Computed values

compound  symmetry  method  transverse sound velocity vt of the polycrystalline aggregate [km/s]  θD^el [K]
Sn3SiGe  R3m, rhombohedral  PET-OMAD-S (machine-learned potential)  2.076  224.6
BaSrCuO3  C2/c, monoclinic  MACE-MPA-0 (machine-learned potential)  2.847  372.5
CsKNa2Mg4Bi4  I4mm  PET-MAD-S 1.6+D3(BJ) (machine-learned potential)  1.500  154.4
MgCdHgS3  Imm2  GGA-PBEsol  1.849  214.7
Ni4PdAg3  Fmmm, orthorhombic  MACE-MPA-0 (machine-learned potential)  2.320  319.9
SrCa2Te3  Immm, orthorhombic  LDA  2.321  242.7
TaMoRhCo  Fmmm, orthorhombic  HSE06  2.694  373.6
Ba2SrS3  Immm, orthorhombic  GGA-PBEsol  2.576  274.1
Ca3PBr2Cl  P4/mmm  r²SCAN  3.078  333.8
MgIn3Ga2O8  Imm2, orthorhombic  SevenNet-0 (machine-learned potential)  2.669  382.2
Li2Al2Se3S  C2, monoclinic  PET-MAD-S 1.6 (machine-learned potential)  2.590  305.1
Ag4CuNi4  C2/m, monoclinic  EAM (force field)  1.787  247.5